First-principles data

Calculations on the (010) surface plane of SrCuCo₂F₈ (Cmmm) (thickness t = 10.8 Å) with HSE06 yield a conduction band minimum below the vacuum level of 4.87 eV.